crystal, case, theory, lowest optical phonon frequency at Γ (imaginary shown as negative) [1/cm]
L12 Co3Pt, under an applied pressure of 5 GPa, EAM (force field), 155.4